DFT results

An O atom (neighbours Ga at 1.83 Å (which has 4 O), In at 2.06 Å (5 O), In at 2.15 Å (5 O)) in In-Ga-O in the amorphous phase (In:Ga at. ratio 1:2) (melt-quench model no. 5, without defects, 1 eV smearing, energy calibration from the experimental ZnO peak position) was studied in LAK with a full core hole on r²SCAN geometries (remark: not checked against measurements; a learned potential made the glass), where its oxygen K-edge photoabsorption cross section at peak 1 of 3 equals 1.20 Mb, its peak absorption cross section at the oxygen K edge (2nd peak out of 3) equals 0.84 Mb and its O K-edge XAS peak height (absolute cross section, 3rd of 3 peaks) equals 0.42 Mb.

The mean spectrum of 8 random O atoms in amorphous In-Zn oxide (In:Zn = 1:1) (defect-free, quenched sample 7, 1 eV broadening, energy scale calibrated to ZnO's measured peak) was studied in r²SCAN with a full core hole (remark: not checked against measurements; a learned potential made the glass), where its oxygen K-edge photoabsorption cross section at peak 1 of 2 equals 0.84 Mb and its peak absorption cross section at the oxygen K edge (2nd peak out of 2) equals 0.78 Mb.

Within r²SCAN with a full core hole, an O atom (neighbours In at 2.18 Å (which has 6 O), In at 2.18 Å (6 O), In at 2.39 Å (6 O), In at 2.50 Å (6 O)) in amorphous In-Zn oxide (In:Zn = 5:1) (defect-free, quenched sample 2, 1 eV broadening, energy scale calibrated to ZnO's measured peak) (remark: not checked against measurements; a learned potential made the glass) is found to have an oxygen K-edge photoabsorption cross section at peak 1 of 3 of 1.11 Mb, a peak absorption cross section at the oxygen K edge (2nd peak out of 3) of 0.73 Mb and an O K-edge XAS peak height (absolute cross section, 3rd of 3 peaks) of 0.74 Mb.

Within r²SCAN with half a core hole, an O atom (neighbours Ga at 1.86 Å (which has 4 O), Ga at 1.90 Å (5 O), In at 2.28 Å (6 O), In at 2.45 Å (6 O)) in In-Ga-O in the amorphous phase (In:Ga at. ratio 2:1) (melt-quench model no. 2, without defects, 1 eV smearing, energy calibration from the experimental ZnO peak position) (remark: not checked against measurements; a learned potential made the glass) is found to have an oxygen K-edge photoabsorption cross section at peak 1 of 2 of 1.14 Mb and a peak absorption cross section at the oxygen K edge (2nd peak out of 2) of 1.32 Mb.

An O atom (of a hydroxyl; neighbours Ga at 1.88 Å (which has 4 O), Zn at 1.99 Å (4 O); H at 0.989 Å; 0.99 Å from the defect) at interstitial H (charge +1; as a hydroxyl; nearest metals Ga at 2.4 Å, Zn at 2.4 Å, Zn at 2.4 Å, Zn at 2.7 Å and Zn at 2.9 Å) in amorphous Ga-Zn oxide (Ga:Zn = 1:2) (1 eV broadening, energy scale calibrated to ZnO's measured peak) was studied in r²SCAN with a full core hole (remark: not checked against measurements; a learned potential made the glass; includes a lasting rearrangement of the glass), where its peak photoabsorption cross section in the single-peaked O K-edge spectrum equals 1.92 Mb.

An O atom (neighbours Zn at 1.94 Å (which has 4 O), Zn at 1.96 Å (4 O), In at 2.09 Å (6 O), In at 2.29 Å (5 O)) in amorphous mixed oxide of indium, gallium and zinc in the atomic proportions 3:1:1 (melt-quench model no. 6, without defects, 1 eV smearing, energy calibration from the experimental ZnO peak position) was studied in r²SCAN with a full core hole (remark: not checked against measurements; a learned potential made the glass), where its oxygen K-edge photoabsorption cross section at peak 1 of 4 equals 1.05 Mb, its peak absorption cross section at the oxygen K edge (2nd peak out of 4) equals 0.74 Mb, its O K-edge XAS peak height (absolute cross section, 3rd of 4 peaks) equals 0.45 Mb and its O K-edge NEXAFS peak height (absolute cross section, 4th of 4 peaks) equals 0.45 Mb.

Within r²SCAN with a full core hole, an O atom (neighbours Ga at 1.83 Å (which has 4 O), Zn at 2.00 Å (4 O), Zn at 2.01 Å (4 O), Zn at 2.30 Å (5 O)) in Ga-Zn-O in the amorphous phase (Ga:Zn at. ratio 1:5) (melt-quench model no. 1, without defects, 1 eV smearing, energy calibration from the experimental ZnO peak position) (remark: not checked against measurements; a learned potential made the glass) is found to have an oxygen K-edge photoabsorption cross section at peak 1 of 2 of 1.07 Mb and a peak absorption cross section at the oxygen K edge (2nd peak out of 2) of 0.79 Mb.

An O atom (neighbours Zn at 1.91 Å (which has 4 O), Zn at 1.91 Å (4 O), In at 2.07 Å (6 O)) in amorphous mixed oxide of indium, gallium and zinc in the atomic proportions 2:1:2 (melt-quench model no. 7, without defects, 1 eV smearing, energy calibration from the experimental ZnO peak position) was studied in r²SCAN with half a core hole (remark: not checked against measurements; a learned potential made the glass), where its oxygen K-edge photoabsorption cross section at peak 1 of 3 equals 1.08 Mb, its peak absorption cross section at the oxygen K edge (2nd peak out of 3) equals 0.85 Mb and its O K-edge XAS peak height (absolute cross section, 3rd of 3 peaks) equals 0.40 Mb.

An O atom (of a hydroxyl; neighbours In at 2.22 Å (which has 6 O), In at 2.25 Å (6 O), In at 2.27 Å (6 O); H at 0.985 Å; 0.98 Å from the defect) at interstitial H (charge +1; as a hydroxyl; nearest metals In at 2.4 Å, In at 2.7 Å, In at 2.8 Å, In at 2.9 Å and In at 3.7 Å) in a-In2O3 (1 eV broadening applied, energy calibrant: measured ZnO peak) was studied in r²SCAN with a full core hole (remark: not checked against measurements; a learned potential made the glass), where its oxygen K-edge photoabsorption cross section at peak 1 of 2 equals 1.04 Mb and its peak absorption cross section at the oxygen K edge (2nd peak out of 2) equals 0.87 Mb.

Within LAK with a full core hole on r²SCAN geometries, an O atom (neighbours Ga at 1.80 Å (which has 4 O), Ga at 1.85 Å (4 O), In at 2.28 Å (5 O); 3.38 Å from the defect) at an O vacancy (charge +2; the missing O was bonded to 1 In and 2 Ga; nearest metals Ga at 2.4 Å, In at 2.5 Å, Ga at 3.4 Å, In at 3.4 Å and Ga at 3.4 Å) in amorphous mixed oxide of indium, gallium and zinc in the atomic proportions 2:3:1 (1 eV broadening applied, energy calibrant: measured ZnO peak) (remark: not checked against measurements; a learned potential made the glass; includes a lasting rearrangement of the glass) is found to have an oxygen K-edge photoabsorption cross section at peak 1 of 2 of 0.78 Mb and a peak absorption cross section at the oxygen K edge (2nd peak out of 2) of 1.05 Mb.

An O atom (neighbours Zn at 1.89 Å (which has 4 O), Zn at 1.93 Å (4 O), Zn at 2.09 Å (4 O), In at 2.11 Å (5 O)) in In-Zn-O in the amorphous phase (In:Zn at. ratio 1:3) (melt-quench model no. 6, without defects, 1 eV smearing, energy calibration from the experimental ZnO peak position) was studied in LAK with a full core hole on r²SCAN geometries (remark: not checked against measurements; a learned potential made the glass), where its oxygen K-edge photoabsorption cross section at peak 1 of 4 equals 0.90 Mb, its peak absorption cross section at the oxygen K edge (2nd peak out of 4) equals 0.75 Mb, its O K-edge XAS peak height (absolute cross section, 3rd of 4 peaks) equals 0.80 Mb and its O K-edge NEXAFS peak height (absolute cross section, 4th of 4 peaks) equals 0.50 Mb.

An O atom (neighbours Zn at 1.97 Å (which has 5 O), Ga at 1.97 Å (4 O), In at 2.19 Å (3 O), In at 2.22 Å (6 O); 3.6 Å from the defect) at an O vacancy (charge 0; the missing O was bonded to 3 In; nearest metals In at 1.5 Å, In at 2.3 Å, In at 2.8 Å, In at 3.8 Å and In at 3.9 Å) in amorphous In-Ga-Zn oxide (In:Ga:Zn = 4:1:1) (1 eV broadening, energy scale calibrated to ZnO's measured peak) was studied in r²SCAN with half a core hole (remark: not checked against measurements; a learned potential made the glass; includes a lasting rearrangement of the glass), where its oxygen K-edge photoabsorption cross section at peak 1 of 3 equals 1.03 Mb, its peak absorption cross section at the oxygen K edge (2nd peak out of 3) equals 1.16 Mb and its O K-edge XAS peak height (absolute cross section, 3rd of 3 peaks) equals 0.60 Mb.

An O atom (neighbours Zn at 2.04 Å (which has 4 O), Zn at 2.08 Å (4 O), In at 2.19 Å (4 O), In at 2.20 Å (6 O); 2.49 Å from the defect) at an O vacancy (charge +2; the missing O was bonded to 4 In; nearest metals In at 2.4 Å, In at 2.4 Å, In at 2.5 Å, In at 2.7 Å and Zn at 3.0 Å) in amorphous In-Zn oxide (In:Zn = 1:2) (1 eV broadening, energy scale calibrated to ZnO's measured peak) was studied in LAK with a full core hole on r²SCAN geometries (remark: not checked against measurements; a learned potential made the glass; the structure isn't a minimum in HSE06), where its oxygen K-edge photoabsorption cross section at peak 1 of 2 equals 1.06 Mb and its peak absorption cross section at the oxygen K edge (2nd peak out of 2) equals 0.61 Mb.

An O atom (neighbours Ga at 1.80 Å (which has 4 O), Zn at 2.03 Å (4 O), Zn at 2.06 Å (5 O), Zn at 2.14 Å (4 O)) in Ga-Zn-O in the amorphous phase (Ga:Zn at. ratio 2:1) (melt-quench model no. 2, without defects, 1 eV smearing, energy calibration from the experimental ZnO peak position) was studied in r²SCAN with half a core hole (remark: not checked against measurements; a learned potential made the glass), where its oxygen K-edge photoabsorption cross section at peak 1 of 2 equals 1.14 Mb and its peak absorption cross section at the oxygen K edge (2nd peak out of 2) equals 1.20 Mb.

An O atom (of a hydroxyl; neighbours Zn at 2.01 Å (which has 4 O), Zn at 2.10 Å (4 O), In at 2.15 Å (5 O); H at 0.997 Å; 1.0 Å from the defect) at interstitial H (charge +1; as a hydroxyl; nearest metals Zn at 2.4 Å, Zn at 2.4 Å, Zn at 2.5 Å, Zn at 2.6 Å and Zn at 2.7 Å) in amorphous In-Zn oxide (In:Zn = 1:5) (1 eV broadening, energy scale calibrated to ZnO's measured peak) was studied in LAK with a full core hole on r²SCAN geometries (remark: not checked against measurements; a learned potential made the glass; includes a lasting rearrangement of the glass), where its oxygen K-edge photoabsorption cross section at peak 1 of 4 equals 1.03 Mb, its peak absorption cross section at the oxygen K edge (2nd peak out of 4) equals 1.05 Mb, its O K-edge XAS peak height (absolute cross section, 3rd of 4 peaks) equals 1.15 Mb and its O K-edge NEXAFS peak height (absolute cross section, 4th of 4 peaks) equals 0.43 Mb.

An O atom (neighbours Ga at 1.85 Å (which has 5 O), In at 2.04 Å (6 O), In at 2.24 Å (6 O)) in amorphous In-Ga oxide (In:Ga = 1:5) (defect-free, quenched sample 2, 1 eV broadening, energy scale calibrated to ZnO's measured peak) was studied in r²SCAN with a full core hole (remark: not checked against measurements; a learned potential made the glass), where its oxygen K-edge photoabsorption cross section at peak 1 of 4 equals 0.99 Mb, its peak absorption cross section at the oxygen K edge (2nd peak out of 4) equals 0.87 Mb, its O K-edge XAS peak height (absolute cross section, 3rd of 4 peaks) equals 0.79 Mb and its O K-edge NEXAFS peak height (absolute cross section, 4th of 4 peaks) equals 0.34 Mb.

Within r²SCAN with a full core hole, an O atom (of a hydroxyl; neighbours Zn at 1.96 Å (which has 5 O), Ga at 2.10 Å (5 O), Zn at 2.40 Å (5 O); H at 0.973 Å; 0.97 Å from the defect) at interstitial H (charge +1; as a hydroxyl; nearest metals Zn at 2.4 Å, Ga at 2.7 Å, Zn at 2.8 Å, Ga at 2.8 Å and Zn at 2.9 Å) in amorphous InGaZnO4 of low density (5.53 g/cm³) (1 eV broadening, energy scale calibrated to ZnO's measured peak) (remark: not checked against measurements; a learned potential made the glass) is found to have an oxygen K-edge photoabsorption cross section at peak 1 of 3 of 1.33 Mb, a peak absorption cross section at the oxygen K edge (2nd peak out of 3) of 0.99 Mb and an O K-edge XAS peak height (absolute cross section, 3rd of 3 peaks) of 0.64 Mb.

An O atom (neighbours Ga at 1.84 Å (which has 4 O), Ga at 1.86 Å (4 O), Zn at 2.02 Å (4 O)) in Ga-Zn-O in the amorphous phase (Ga:Zn at. ratio 1:1) (melt-quench model no. 2, without defects, 1 eV smearing, energy calibration from the experimental ZnO peak position) was studied in r²SCAN with half a core hole (remark: not checked against measurements; a learned potential made the glass), where its oxygen K-edge photoabsorption cross section at peak 1 of 3 equals 1.27 Mb, its peak absorption cross section at the oxygen K edge (2nd peak out of 3) equals 1.12 Mb and its O K-edge XAS peak height (absolute cross section, 3rd of 3 peaks) equals 0.42 Mb.

An O atom (neighbours In at 2.07 Å (which has 5 O), In at 2.12 Å (5 O), In at 2.16 Å (5 O)) in amorphous In-Zn oxide (In:Zn = 2:1) (defect-free, quenched sample 7, 1 eV broadening, energy scale calibrated to ZnO's measured peak) was studied in LAK with a full core hole on r²SCAN geometries (remark: not checked against measurements; a learned potential made the glass), where its oxygen K-edge photoabsorption cross section at peak 1 of 5 equals 0.95 Mb, its peak absorption cross section at the oxygen K edge (2nd peak out of 5) equals 0.84 Mb, its O K-edge XAS peak height (absolute cross section, 3rd of 5 peaks) equals 0.75 Mb, its O K-edge NEXAFS peak height (absolute cross section, 4th of 5 peaks) equals 0.43 Mb and its O K-edge NEXAFS peak height (absolute cross section, 5th of 5 peaks) equals 0.37 Mb.

Within r²SCAN with half a core hole, an O atom (neighbours Ga at 1.85 Å (which has 4 O), Zn at 1.89 Å (4 O), Zn at 1.92 Å (4 O)) in amorphous In-Ga-Zn oxide (In:Ga:Zn = 1:1:4) (defect-free, quenched sample 5, 1 eV broadening, energy scale calibrated to ZnO's measured peak) (remark: not checked against measurements; a learned potential made the glass) is found to have an oxygen K-edge photoabsorption cross section at peak 1 of 3 of 1.34 Mb, a peak absorption cross section at the oxygen K edge (2nd peak out of 3) of 0.53 Mb and an O K-edge XAS peak height (absolute cross section, 3rd of 3 peaks) of 0.52 Mb.

An O atom (of a hydroxyl; neighbours Zn at 1.97 Å (which has 4 O), Zn at 2.00 Å (4 O), Zn at 2.38 Å (4 O); H at 0.982 Å; 0.98 Å from the defect) at interstitial H (charge +1; as a hydroxyl; nearest metals Zn at 2.3 Å, Zn at 2.4 Å, Ga at 2.8 Å, Zn at 3.1 Å and Ga at 3.2 Å) in amorphous mixed oxide of indium, gallium and zinc in the atomic proportions 1:1:2 (1 eV broadening applied, energy calibrant: measured ZnO peak) was studied in r²SCAN with half a core hole (remark: not checked against measurements; a learned potential made the glass), where its oxygen K-edge photoabsorption cross section at peak 1 of 3 equals 1.09 Mb, its peak absorption cross section at the oxygen K edge (2nd peak out of 3) equals 0.95 Mb and its O K-edge XAS peak height (absolute cross section, 3rd of 3 peaks) equals 0.49 Mb.

An O atom (neighbours Ga at 1.80 Å (which has 4 O), Ga at 1.84 Å (4 O), Ga at 2.10 Å (5 O); 2.5 Å from the defect) at an O vacancy (charge 0; the missing O was bonded to 4 Ga; nearest metals Ga at 1.2 Å, Ga at 1.7 Å, Ga at 2.2 Å, Ga at 2.5 Å and Ga at 3.5 Å) in a-Ga2O3 (1 eV broadening applied, energy calibrant: measured ZnO peak) was studied in LAK with a full core hole on r²SCAN geometries (remark: not checked against measurements; a learned potential made the glass), where its oxygen K-edge photoabsorption cross section at peak 1 of 5 equals 1.31 Mb, its peak absorption cross section at the oxygen K edge (2nd peak out of 5) equals 0.72 Mb, its O K-edge XAS peak height (absolute cross section, 3rd of 5 peaks) equals 0.70 Mb, its O K-edge NEXAFS peak height (absolute cross section, 4th of 5 peaks) equals 0.49 Mb and its O K-edge NEXAFS peak height (absolute cross section, 5th of 5 peaks) equals 0.42 Mb.

An O atom (neighbours Ga at 1.87 Å (which has 5 O), Ga at 1.88 Å (3 O), In at 2.08 Å (5 O); 2.57 Å from the defect) at an O vacancy (charge 0; the missing O was bonded to 1 In and 2 Ga; nearest metals Ga at 1.6 Å, Ga at 1.6 Å, In at 2.9 Å, Ga at 3.1 Å and Zn at 3.1 Å) in amorphous mixed oxide of indium, gallium and zinc in the atomic proportions 1:2:1 (1 eV broadening applied, energy calibrant: measured ZnO peak) was studied in LAK with a full core hole on r²SCAN geometries (remark: not checked against measurements; a learned potential made the glass), where its oxygen K-edge photoabsorption cross section at peak 1 of 3 equals 1.02 Mb, its peak absorption cross section at the oxygen K edge (2nd peak out of 3) equals 0.98 Mb and its O K-edge XAS peak height (absolute cross section, 3rd of 3 peaks) equals 0.31 Mb.

Within LAK with a full core hole on r²SCAN geometries, an O atom (neighbours Ga at 1.80 Å (which has 4 O), Ga at 1.89 Å (3 O), Zn at 1.94 Å (4 O); 3.0 Å from the defect) at an O vacancy (charge 0; the missing O was bonded to 1 In, 1 Ga and 1 Zn; nearest metals Zn at 1.5 Å, Ga at 1.7 Å, In at 2.5 Å, In at 3.1 Å and Ga at 3.4 Å) in amorphous mixed oxide of indium, gallium and zinc in the atomic proportions 3:2:1 (1 eV broadening applied, energy calibrant: measured ZnO peak) (remark: not checked against measurements; a learned potential made the glass) is found to have an oxygen K-edge photoabsorption cross section at peak 1 of 2 of 1.00 Mb and a peak absorption cross section at the oxygen K edge (2nd peak out of 2) of 0.89 Mb.

An O atom (neighbours Ga at 1.87 Å (which has 4 O), Ga at 1.92 Å (4 O), Zn at 2.00 Å (4 O); 1.8 Å from the defect) at an O vacancy (charge +2; the missing O was bonded to 1 In, 1 Ga and 2 Zn; nearest metals Zn at 2.2 Å, Ga at 2.3 Å, Zn at 2.4 Å, In at 2.6 Å and Zn at 3.4 Å) in amorphous mixed oxide of indium, gallium and zinc in the atomic proportions 2:1:3 (1 eV broadening applied, energy calibrant: measured ZnO peak) was studied in r²SCAN with a full core hole (remark: not checked against measurements; a learned potential made the glass), where its oxygen K-edge photoabsorption cross section at peak 1 of 2 equals 1.18 Mb and its peak absorption cross section at the oxygen K edge (2nd peak out of 2) equals 0.70 Mb.

Within r²SCAN with a full core hole, an O atom (of a hydroxyl; neighbours Ga at 1.87 Å (which has 4 O), Ga at 1.88 Å (4 O); H at 1.014 Å; 1.01 Å from the defect) at interstitial H (charge +1; as a hydroxyl; nearest metals Ga at 2.3 Å, Ga at 2.4 Å, Ga at 2.7 Å, Ga at 2.8 Å and In at 2.9 Å) in In-Ga-O in the amorphous phase (In:Ga at. ratio 1:1) (1 eV broadening applied, energy calibrant: measured ZnO peak) (remark: not checked against measurements; a learned potential made the glass) is found to have a peak photoabsorption cross section in the single-peaked O K-edge spectrum of 1.80 Mb.

Within r²SCAN with a full core hole, an O atom (neighbours Zn at 1.94 Å (which has 4 O), Zn at 1.94 Å (4 O), In at 2.14 Å (6 O); 3.61 Å from the defect) at an O vacancy (charge 0; the missing O was bonded to 1 In and 3 Zn; nearest metals In at 1.8 Å, Zn at 1.9 Å, Zn at 2.1 Å, Zn at 2.7 Å and Zn at 3.7 Å) in amorphous In-Ga-Zn oxide (In:Ga:Zn = 5:1:6) (1 eV broadening, energy scale calibrated to ZnO's measured peak) (remark: not checked against measurements; a learned potential made the glass) is found to have an oxygen K-edge photoabsorption cross section at peak 1 of 4 of 0.97 Mb, a peak absorption cross section at the oxygen K edge (2nd peak out of 4) of 0.68 Mb, an O K-edge XAS peak height (absolute cross section, 3rd of 4 peaks) of 0.42 Mb and an O K-edge NEXAFS peak height (absolute cross section, 4th of 4 peaks) of 0.46 Mb.

Within r²SCAN with half a core hole, an O atom (neighbours Ga at 1.82 Å (which has 4 O), Ga at 1.87 Å (5 O), Zn at 1.94 Å (4 O)) in amorphous In-Ga-Zn oxide (In:Ga:Zn = 1:4:1) (defect-free, quenched sample 6, 1 eV broadening, energy scale calibrated to ZnO's measured peak) (remark: not checked against measurements; a learned potential made the glass) is found to have an oxygen K-edge photoabsorption cross section at peak 1 of 3 of 1.02 Mb, a peak absorption cross section at the oxygen K edge (2nd peak out of 3) of 1.04 Mb and an O K-edge XAS peak height (absolute cross section, 3rd of 3 peaks) of 0.73 Mb.

An O atom (neighbours Zn at 1.93 Å (which has 5 O), In at 2.12 Å (5 O), In at 2.14 Å (6 O), In at 2.36 Å (6 O)) in amorphous mixed oxide of indium, gallium and zinc in the atomic proportions 3:1:2 (melt-quench model no. 7, without defects, 1 eV smearing, energy calibration from the experimental ZnO peak position) was studied in r²SCAN with a full core hole (remark: not checked against measurements; a learned potential made the glass), where its oxygen K-edge photoabsorption cross section at peak 1 of 3 equals 1.00 Mb, its peak absorption cross section at the oxygen K edge (2nd peak out of 3) equals 0.68 Mb and its O K-edge XAS peak height (absolute cross section, 3rd of 3 peaks) equals 0.84 Mb.